{"compound": "amorphous InGaZnO4 of low density (5.24 g/cm³)", "system": "O atom (neighbours Zn at 1.84 Å (which has 4 O), In at 2.09 Å (5 O), In at 2.14 Å (5 O); 2.79 Å from the defect) at an O vacancy (charge +2; the missing O was bonded to 1 Ga and 3 Zn; nearest metals Zn at 1.8 Å, Ga at 2.0 Å, Zn at 2.8 Å, Zn at 2.8 Å and In at 3.5 Å)", "method": "LAK with a full core hole on r2SCAN geometries", "remark": "such values missed their lab check; a learned potential made the glass; includes a lasting rearrangement of the glass", "O K-edge onset energy relative to that of the same atom in the defect-free cell [eV]": -0.44, "O K-edge XANES centroid shift (same atom, with defect minus without) [eV]": 0.14}